First-principles data

Task: estimate the PBE result for a sheet of BiSbS3 (+6% biaxial strain in its plane) (remark: doubtful).
Answer: CBM depth below vacuum 5.93 eV

Task: estimate the PW91+U result for a sheet of Cu$_2$WS$_4$ (copper tungsten sulfide).
Answer: CBM depth below vacuum 4.22 eV

Task: estimate the r2SCAN+rVV10 result for a sheet of hafnium zirconium titanium selenide (HfZrTiSe$_6$).
Answer: CBM depth below vacuum 5.32 eV

Q: What does SCAN give for a sheet of Bi2 Ge1 S4 (remark: doubtful)?
A: The CBM depth below vacuum is 6.19 eV.

Task: estimate the revPBE result for a sheet of TiS$_2$ (titanium disulfide).
Answer: CBM depth below vacuum 5.64 eV

Task: estimate the HSE06 result for a sheet of WS2.
Answer: CBM depth below vacuum 3.53 eV

Q: What does PBEsol give for a sheet of GeS (germanium monosulfide) (isotropic in-plane strain of -1.5%)?
A: The CBM depth below vacuum is 3.52 eV.

Task: estimate the SCAN result for a sheet of Pb4 S2 Se1 Te1 (remark: doubtful).
Answer: CBM depth below vacuum 3.00 eV